Calculated properties

Calculations on the gas-phase dissociative electron attachment e⁻ + SiH2(OEt)2 → SiH2(OEt)⁻ + OEt with r2SCAN-D4//ωB97X-D3(BJ) (remark: not checked against measurements; a structure keeps a stray imaginary mode) yield a thermochemical threshold energy at 0 K of 3.49 eV.

Calculations on Si dangling-bond defect of the N_2O≡Si type near the interface of Si2N2O on Si(001) (3.4 Å into the amorphous Si2N2O from interface 2, total charge 0, reaction: Si-H + NH3 → Si-NH2 + H2) with r2SCAN+rVV10 (remark: one path at one site in one model; the bonds that change differ from those named; not checked against measurements) yield a forward barrier of 2.32 eV, a reverse barrier of 0.95 eV and a reaction energy (final less initial state) of 1.38 eV.

Calculations on the first intermediate in the aqueous cleavage of the Si-N bond of Si(NH2)3-N(SiH3)2 (a cluster model of silicon nitride) by water (helped by H3PO4) (3 further explicit waters, etchant at 1 mol/L, associative path; at this point: adduct) with ωB97M-V/SMD//B3LYP-D4 yield a Si-N Wiberg bond order (bond to the leaving group) of 0.67, an intrinsic atomic orbital charge on the central Si of 1.71 e, an intrinsic atomic orbital charge on the leaving N of -1.34 e and a Si-O Wiberg bond order (new bond) of 0.42.

Calculations on the aqueous equilibrium [MoO2(H2O)4]²⁺ ⇌ [MoO2(OH)(H2O)3]⁺ + H⁺ with LC-ωPBE-D3(BJ)/SMD//B3LYP-D4 with no outer waters and a literature proton hydration energy (remark: the same calculation in ωB97M-V/SMD missed its lab check; the method's mean absolute error on like measurements is 4.1 log units) yield a pKa at 25 °C of -10.8.

Calculations on the reaction O(surface) + 2 HF(g) → 2 F(surface) + H2O(g) on initially bare MgO(100), after replacing 5.7 O per nm² by 2 F each (1.41 nm² cell) with rev-vdW-DF2//r2SCAN+rVV10 (remark: not checked against measurements; a rebuilt layer, which a real surface needn't reach) yield a mean reaction energy (from zero up to this coverage) of -2.15 eV and a mean reaction energy (from 2.8 per nm² up to this coverage) of -2.30 eV.

Calculations on a bismuth atom occupying a silicon lattice site in alpha-silicon nitride (P31c) (on the 6c site with 4 N neighbours at a mean 1.74 Å) with r2SCAN with HSE06 band edges (remark: a charge may not be stable; a further charge may be stable; the carriers may be the host's own; this method missed its lab check) yield a lowest stable charge of -5 e.

Calculations on a Si dangling bond (backed by three Si, a centre of the Pb family) near the interface of Si(001)/Si4O5N2 interface (0.9 Å into the Si from interface 1, total charge 0, reaction: Si-H + HF → Si-F + H2) with r2SCAN (remark: one path at one site in one model; not checked against measurements) yield an energy of the transition state relative to the neutral passivated site alone and HF in the gas of 1.83 eV, an energy of the final state relative to the neutral passivated site alone and HF in the gas of -0.12 eV and a reaction energy from separated reactants to separated products of -0.74 eV.

With harmonic transition-state theory on RPBE//rev-vdW-DF2, we obtain for the reaction W(N(CH3)2)* → W(CH3NCH2)* + H* on Si-terminated tetragonal WSi2(112) (remark: the barrier may be too low, as DFT didn't follow the whole path) a log10 of the forward rate constant in s⁻¹ (200 °C) of 3.8, a log10 of the forward rate constant in s⁻¹ (300 °C) of 5.4, a log10 of the forward rate constant in s⁻¹ (400 °C) of 6.5 and a log10 of the backward rate constant in s⁻¹ (300 °C, per site at unit coverages) of 5.5.